(001)-oriented SrRuO<sub>3</sub>/P4mm-BaTiO<sub>3</sub>/SrRuO<sub>3</sub> heterostructure with SrO-terminated electrodes under short-circuit boundary conditions, 17 cation planes thick, ending in TiO2, cubic perovskite SrRuO3 strained to fit the film, abrupt single-domain model, with Hf in place of all the outermost cations at its top interface, polarized away from the top interface, at the interface that the polarization points toward by r²SCAN+rVV10 (remark: not checked against measurements) => N<sub>contacts</sub>/A for Ti(film)–O(electrode) 6.4 per nm², minimum d(Ti–O) across the interface (film Ti, electrode O) 1.83 Å, avg. contact length, film Ti to electrode O 1.83 Å, N<sub>contacts</sub>/A for O(film)–Sr(electrode) 25.4 per nm², minimum d(O–Sr) across the interface (film O, electrode Sr) 2.81 Å, avg. contact length, film O to electrode Sr 2.81 Å
CH3CHCH2 adsorbed on Si-terminated NiSi2(111) by optB88-vdW//rev-vdW-DF2 (remark: the same calculation in rev-vdW-DF2 missed its lab check on binding energies) => harmonic Gibbs free energy of adsorption at 10 Pa and 200 °C 0.26 eV, harmonic Gibbs free energy of adsorption at 10 Pa and 300 °C 0.53 eV, harmonic Gibbs free energy of adsorption at 10 Pa and 400 °C 0.81 eV
amorphous SiO<sub>2</sub> with 4.1 OH/nm², reaction OH* + HexSH → C6H13S* + H2O (HexSH = hexanethiol), 1.45 nm² cell, gas at 10 Pa by transition-state theory on rev-vdW-DF2//r²SCAN+rVV10 (remark: this method missed its lab check on sticking probabilities; one patch of a glass that a learned potential made; the slab has a lower form) => log10(net TOF / s⁻¹) at 150 °C, without competing reactions -8.5, log10(net TOF / s⁻¹) at 250 °C, without competing reactions -7.2, log10(net TOF / s⁻¹) at 350 °C, without competing reactions -6.3, log10(net TOF / s⁻¹) at 450 °C, without competing reactions -5.6
low-density amorphous InGaZnO<sub>4</sub> (4.75 g/cm³), Zn atom (neighbours O at 1.94, 1.95, 1.95 and 2.01 Å; nearest metal In at 2.95 Å), defect-free, quenched sample 7 by HSE06 ΔSCF on r²SCAN geometries (remark: not checked against measurements; a learned potential made the glass) => Zn 2p binding energy relative to the average for zinc in the defect-free film -0.49 eV
the reaction SiI2OCH(CH2N(CH3)2)(CH3)* → SiIOCH(CH2N(CH3)2)(CH3)* + I* on Ni-terminated δ-Ni2Si(100) (axes b < a < c) by r²SCAN+rVV10//rev-vdW-DF2 (remark: the same calculation in rev-vdW-DF2 missed its lab check) => forward barrier E<sub>a</sub>,fwd, referenced to the adsorbed reactant 0.18 eV
SiO<sub>2</sub>/4H-SiC(11-20) interface, Si atom (bonded to 1 F at 1.57 Å and 3 C at 1.83 to 1.88 Å; bonded to the added F; 0.7 Å into the 4H-SiC from the interface) at a Si dangling bond (backed by three C) with added F (charge +2; at the interface) in a stack by HSE06 (remark: one small model of the interface; includes a wider rearrangement of the stack) => net charge on Si from ground-state IAO population analysis 1.37 e
MoS<sub>2</sub> in P6<sub>3</sub>/mmc, #194, (0001) surface, 2H polytype, 24.9 Å slab, relaxed in the 1×1 cell, cut between atomic planes 3.10 Å apart, with S outermost on both sides by r²SCAN+rVV10 (remark: on a k-mesh that may miss the band edges) => calculated slab band gap including surface states 1.13 eV
gas-phase dipolar dissociation e⁻ + [LiI]2 → LiI⁺ + LiI⁻ + e⁻ by B2GP-PLYP-D3(BJ)//ωB97X-D3(BJ) (remark: not checked against measurements) => thermochemical reaction threshold ΔE(0 K) 9.45 eV